Within r2SCAN+U, Na3Mg2WO6 [C2/m] is found to have an average tungsten spin moment with its induced spin polarisation included of 1 μ_B.

CrMnRu2 [Amm2] was studied in r2SCAN, where its average chromium spin moment with its induced spin polarisation included equals 2.15 μ_B and its average manganese spin moment with its induced spin polarisation included equals 2.49 μ_B.

Within r2SCAN, F5 Li1 Tc1 [C2/c] is found to have an average technetium spin moment with its induced spin polarisation included of 3 μ_B.

Within r2SCAN, Cu1 Mn1 Zr6 [I4/mmm] is found to have an average manganese spin moment with its induced spin polarisation included of 2.25 μ_B.

Al1 O8 Ru1 Sr4 [Cmmm] was studied in r2SCAN, where its average ruthenium spin moment with its induced spin polarisation included equals 2.92 μ_B.

Within r2SCAN, Mg1 O6 Pt1 Ra2 [Fm-3m] is found to have an average platinum spin moment with its induced spin polarisation included of 1.99 μ_B.

Within r2SCAN, Co1 Cs1 Gd1 O3 [Cmcm] is found to have an average gadolinium spin moment with its induced spin polarisation included of 6.97 μ_B and an average cobalt spin moment with its induced spin polarisation included of 2.97 μ_B.

Within r2SCAN, Ca2 O6 Os1 Sc1 [P21/c] is found to have an average osmium spin moment with its induced spin polarisation included of 2.88 μ_B.

Within r2SCAN+U, Cu1 Ge2 Mg1 O6 [C2/c] is found to have an average copper spin moment with its induced spin polarisation included of 1 μ_B.

Within r2SCAN+U, Fe1 O6 Pd1 Pt2 [Cmmm] is found to have an average iron spin moment with its induced spin polarisation included of 4 μ_B.

Within r2SCAN+U, F7 Mn1 Tl1 Zr1 [Cmcm] is found to have an average manganese spin moment with its induced spin polarisation included of 5 μ_B.

Within r2SCAN+U, Cu1 Na4 O3 [Cc] is found to have an average copper spin moment with its induced spin polarisation included of 1 μ_B.

Within r2SCAN+U, Fe1 Mg1 O4 Ti1 [P41] is found to have an average iron spin moment with its induced spin polarisation included of 4 μ_B.

Within r2SCAN, Sm3OsO7 [Cmcm] is found to have an average osmium spin moment with its induced spin polarisation included of 2.78 μ_B.

Within r2SCAN+U, Fe1 Na1 O6 Sr3 [R-3c] is found to have an average iron spin moment with its induced spin polarisation included of 3 μ_B.

3R-LiTiS2 [R-3m] was studied in r2SCAN, where its average titanium spin moment with its induced spin polarisation included equals 0.98 μ_B.